Calculated properties

crystal & space group & system & theory & mean radial displacement of the defect's first coordination shell (positive outward) [Å] & maximum atomic displacement in the host lattice [Å] \\
\hline
Y2RhPt5 & Pbam & neutral Pt-on-Y antisite, 32-atom cell & r²SCAN & -0.074 & 0.120 \\
monoclinic scandium aluminum tantalum oxide (ScAlTa$_2$O$_8$) & P2/m & neutral oxygen monovacancy (next to 2 Sc and 1 Ta), 24-atom cell & r²SCAN & 0.079 & 0.147 \\
monoclinic Ag-Au-Sn compound AgAu$_3$Sn & C2/c & neutral gold-on-tin antisite, 30-atom cell & GGA-PBEsol & -0.034 & 0.055 \\
monoclinic V-W-Mo compound V$_2$W$_5$Mo$_5$ & C2/m & neutral molybdenum monovacancy (site 3 of 3), 36-atom cell & r²SCAN & -0.022 & 0.042 \\